DFT (r2SCAN) predicts that a 2D sheet of FI2La (2L, θ = 180°, I atop La) has an E_vac − E_VBM of 6.8 eV.

AM05 gives eta-AuSn4 (space group Ccce) (remark: doubtful: it includes the strain energy of another functional's geometry) a formation energy from the elements of -0.1 eV per atom. Measurements on AuSn4 (η, Aea2) find a formation enthalpy of -38.7 kJ/mol (273 K).

MACE-MPA-0 (machine-learned potential) gives AlCr4InMn6 (space group P4/mmm) (superlattice with 1/1 periodicity) a Hill-averaged shear modulus GH of 88.23 GPa, a Young's modulus E in the Hill approximation of 213.2 GPa, a stiffness matrix element C11 of 225.6 GPa, a stiffness matrix element C12 of 58.89 GPa, a stiffness matrix element C13 of 80.07 GPa and a stiffness matrix element C33 of 205.1 GPa.

BEEF-vdW gives cubic perovskite GeO3Sr an electronic DOS in a window of about ±0.4 eV centered on the Fermi energy of 0.185 states/eV per atom.

mBJ+SOC gives K2Na2PoTe (space group P4mm) (1 + 1 superlattice) (remark: doubtful) a hole eff. mass (directional harmonic avg.) of 0.843 m₀.

DFT-PBEsol predicts that Pb2S4SeSn4Te (space group Cm) (superlattice with 1/1 periodicity) has a formation energy from the elements of -0.4 eV per atom.

DFT-PBEsol gives Al2GaHfTiW (space group Cm) (superlattice with 1/1 periodicity) a mean atomic volume of 16 Å^3/atom.

LAK gives L10 PtV a formation energy from the elements of -0.6 eV per atom.